wurtzite GaN (P6_3mc), complex formed by a gallium-site vacancy and an interstitial hydrogen atom, total magnetic moment 1 μB for q = -1 and 0 μB for q = -2 / DD-r2SCAN (remark: such values missed their lab check) / free-to-bound emission linewidth at 0 K (electron capture in charge state -1) 0.43 eV / emission FWHM at 0 K for hole capture in charge state -2 0.37 eV
amorphous oxide with a metal composition of In:Ga:Zn = 1:2:1, H atom (neighbours Ga at 1.58 Å (which has 3 O); nearest O at 2.69 and 2.72 Å) at an O vacancy holding one H (charge 0; as H on metal; the missing O was bonded to 3 In and 1 Ga; nearest metals Ga at 2.2 Å, In at 2.4 Å, In at 2.5 Å, In at 2.6 Å and Zn at 3.1 Å) / HSE06 on r2SCAN geometries (remark: not checked against measurements; a learned potential made the glass; it may ionize in a larger cell; this form is never the stable one in HSE06) / isotropic hyperfine coupling a_iso(¹H) 15.3 MHz / weakest principal hyperfine coupling to the hydrogen-1 nucleus 12.3 MHz / ¹H HFCC (intermediate-magnitude principal component) 12.9 MHz / ¹H hyperfine coupling tensor principal component (largest in magnitude) 20.7 MHz
rutile MgF2 (P42/mnm), As on Mg's site / DFT-r2SCAN (remark: this charge state isn't settled) / nearest-neighbour As–F distance, charge state +3 1.74 Å / As dopant offset from the lattice site at q = +3 0.00 Å
gaseous FeOBr2, name: dibromooxoiron / ωB97X-D3(BJ) / Fe–O interatomic distance 1.576 Å / r(Fe-Br) (center to ligand) 2.252 Å / angle between two Fe–Br bonds 141 ° / ∠Br–Fe–O 109 °
P42/nmc-phase Hf0.5Zr0.5O2 whose cation sites are 12.5% La and whose O sites are 3.12% vacant, the vacancies compensating the dopant, zero pressure, one Hf14Zr14La4O62 SQS / r2SCAN+rVV10 (remark: this method missed its lab check; the tetragonal cell is distorted, and is tetragonal only on average) / energy relative to the polar o-phase (Pca2_1) -29.7 meV per formula unit
α-cristobalite SiO2(101) at a hydroxyl coverage of 4.9 nm⁻² (one OH per silanol Si), reaction O-SiHMe2* + H → O-SiHMe(CH2)* + H2 (hydrogen abstraction by a radical; following O-H* + SiH2Me2 → O-SiHMe2* + H2; the grafted Si is bonded to one O of the surface), 1.63 nm² surface cell / HSE06-D3(BJ)//r2SCAN+rVV10 with a CCSD(T) cluster correction (remark: not checked against measurements) / ΔE from infinitely separated reactants to infinitely separated products -0.07 eV / energy of reaction with all products still adsorbed, relative to the isolated reactants -0.09 eV / energy of desorption of the volatile reaction product 0.02 eV
atomic F adsorbate on the IrAl (110) facet terminated by both Al and Ir, fluorine in the energetically favored site, area density 2.0 nm⁻² / r2SCAN+rVV10 on rescaled rev-vdW-DF2 geometries (remark: the same calculation in rev-vdW-DF2 missed its lab check on pure metals; has an imaginary mode, so a lower structure may lie near) / adsorption energy (F taken from gaseous HF minus ½ H2, negative if exothermic) -0.77 eV
O vacancy near the amorphous Al2O3/amorphous In3GaZn2O8 interface, 3-coordinated site (all In) in amorphous In3GaZn2O8, 4.2 Å away from interface 2 / DFT-HSE06 (remark: one site in one model; one charge is only metastable; the glass itself may hold the carrier; the defect moves or rebonds away from this site; not converged with the cell's size; a lower structure may be missing; this method missed its lab check) / (+2/0) charge transition level above the a-In3GaZn2O8 VBM 2.79 eV / depth of the (+2/0) defect level below the conduction band edge of amorphous In3GaZn2O8 -0.53 eV / (+2/0) charge transition level above the a-Al2O3 VBM 3.27 eV / depth of the (+2/0) defect level below the conduction band edge of amorphous Al2O3 2.16 eV
dissociation step *Ti(NH)I4 → *TiI4 + *NH on the (100) facet of TiN terminated by both N and Ti / rev-vdW-DF2 (remark: this method missed its lab check; the saddle has no imaginary mode on a rigid slab; the top lies below the separated reactants or products) / forward barrier Ea,fwd, referenced to the adsorbed reactant 2.09 eV
N vacancy close to the Si3N4/Al0.25Ga0.75N interface for the two polar orientations of Al0.25Ga0.75N, 1.8 Å from the N-face Al0.25Ga0.75N (000-1) interface (interface 2) into the amorphous Si3N4, bonded to 3 Si / DFT-HSE06 (remark: one site in one model; this method missed its lab check) / (+2/+1) charge transition level above the a-Si3N4 VBM 1.35 eV / depth of the (+2/+1) defect level below the conduction band edge of amorphous Si3N4 3.09 eV / thermodynamic charge transition level ε(+1/-1) referenced to the Al0.25Ga0.75N valence band maximum 2.51 eV / conduction band minimum of Al0.25Ga0.75N minus the (+1/-1) charge transition level 1.21 eV / (+1/-1) charge transition level above the a-Si3N4 VBM 1.95 eV / depth of the (+1/-1) defect level below the conduction band edge of amorphous Si3N4 2.49 eV
H interstitial in a TiN(001)/amorphous HfO2/TiN(001) stack, at interface 1, 1.6 Å away from the last atomic plane of the electrode, 8.6×10¹³ cm⁻² / DFT-HSE06 (remark: one site in one model; includes a wider rearrangement of the stack; not checked against measurements) / formation energy at the metal gate Fermi level, chemical potential from H2 molecules -0.61 eV
ZrGeSb (P4/nmm), r2SCAN structure / r2SCAN + Boltzmann transport with a constant mean free path (remark: this method missed its lab check; a component's sign depends on the scattering that is assumed; so anisotropic that a polycrystal's value can lie far from the mean) / normal Hall coefficient at 295 K (low field along a, negative for n-type conduction) 3.29 ×10⁻¹⁰ m³/C / weak-field ordinary Hall constant at 295 K for a c-axis field (positive if hole-like) 3.94 ×10⁻¹⁰ m³/C / direction-averaged ordinary low-field Hall coefficient RH at 295 K (negative for electrons) 3.50 ×10⁻¹⁰ m³/C